Within DFT (PBEsol), CaAg₂Ge₂ in I4/mmm (+2% uniaxial deformation along [110], cell otherwise fixed) is found to have a density of states within about 0.2 eV of the Fermi level of 0.295 states/eV per atom, an energy relative to the unstrained cell of 2.297 meV/atom and a uniaxial stress, positive in tension of 1.799 GPa.

Within DFT (r2SCAN), BaGeO3 in P212121 is found to have a formation energy of -2.49 eV/atom.